DFT results

We ran DFT-PBEsol on trigonal Ba2TiVS6 in P-3m1 (under biaxial strain of +1.5% in the (0001) plane) and found that its length of lattice vector a is 6.761 Å, its unit-cell edge length c is 5.546 Å, its mass density is 4.279 g/cm3, its nearest-neighbor distance averaged over all atoms is 2.569 Å, its shortest Ba–X distance (X in the first shell) is 3.350 Å and its longest Ba bond length in the first coordination shell is 3.439 Å. We ran PBE+D3(BJ) on orthorhombic Mo3SnS4Se4 in Pmm2 (under biaxial strain of -2.25% in the (010) plane) and found that its length of lattice vector a is 3.171 Å, its unit-cell parameter b is 12.57 Å, its unit-cell edge length c is 5.826 Å, its mass density is 6.081 g/cm3, its nearest-neighbor distance averaged over all atoms is 2.465 Å and its shortest Se–X distance (X in the first shell) is 2.521 Å.